DFT results

r²SCAN predicts that MnAl2 (space group Cmcm) has an imaginary dielectric function ε<sub>2</sub> (interband only) at 0.5 eV of 50, an imaginary dielectric function ε<sub>2</sub> (interband only) at 0.75 eV of 44, an imaginary dielectric function ε<sub>2</sub> (interband only) at 1 eV of 38, an imaginary dielectric function ε<sub>2</sub> (interband only) at 1.25 eV of 39, an imaginary dielectric function ε<sub>2</sub> (interband only) at 1.5 eV of 36 and an imaginary dielectric function ε<sub>2</sub> (interband only) at 2 eV of 26.
r²SCAN predicts that SrMg3Pd2 (space group P6/mmm) has an imaginary dielectric function ε<sub>2</sub> (interband only) at 0.5 eV of 46, an imaginary dielectric function ε<sub>2</sub> (interband only) at 0.75 eV of 51, an imaginary dielectric function ε<sub>2</sub> (interband only) at 1 eV of 31, an imaginary dielectric function ε<sub>2</sub> (interband only) at 1.25 eV of 20, an imaginary dielectric function ε<sub>2</sub> (interband only) at 1.5 eV of 12 and an imaginary dielectric function ε<sub>2</sub> (interband only) at 2 eV of 5.9.
r²SCAN predicts that Mg<sub>6</sub>Pd (space group No. 63) has an imaginary dielectric function ε<sub>2</sub> (interband only) at 3 eV of 4.4 and an imaginary dielectric function ε<sub>2</sub> (interband only) at 5 eV of 1.7.
r²SCAN gives BaMg2Au3 (space group Cmcm) an imaginary dielectric function ε<sub>2</sub> (interband only) at 3 eV of 6.7 and an imaginary dielectric function ε<sub>2</sub> (interband only) at 5 eV of 4.1.